V5Si16(001) surface (C2, No. 5)
functional: r2SCAN
work function: 4.39 eV

PdCo(001) surface (P4/nmm, No. 129)
functional: r2SCAN
work function: 4.86 eV

Y5GaTe5 (C2/m), (001) surface
functional: r²SCAN+rVV10
work function: 4.59 eV

Ta3W2Sb (P4/nmm), (001) surface
functional: r²SCAN+rVV10
work function: 4.78 eV